Calculated properties

| crystal | case | functional | remark | largest surface-ward force on the departing fragment [eV/Å] | height gained by the departing fragment at the maximum pull-back force [Å] |
|---|---|---|---|---|---|
| rearranged form of bare monoclinic HfO2(001), then modified (added HCl: 0.9 per nm²) | recoil ejection of Hf from the surface, kick along the outward normal to the Hf atom, which has 5 Hf-O and 1 Hf-Cl bonds to the surface and lies 1.97 Å below the highest atom, 1.06 nm² cell at 0 K, one trajectory after a recoil of 17.58 eV, the departing fragment being the kicked atoms with any ligands that hung on them, less any that have broken away | r2SCAN molecular dynamics | may be off, as the trajectory didn't conserve energy well | 7.22 | 2.71 |
| Si(111) with singly terminated top-layer atoms (2.6 per nm² carrying I instead of H, any others keeping H) | recoil ejection of SiI from the surface, kick along the outward normal to the group SiI as a whole, which has 3 Si-Si bonds to the surface and whose Si lies 2.48 Å below the highest atom, 1.15 nm² cell at 0 K, one trajectory after a recoil of 29.13 eV, the departing fragment being the kicked atoms with any ligands that hung on them, less any that have broken away | r2SCAN molecular dynamics | - | 4.77 | 1.22 |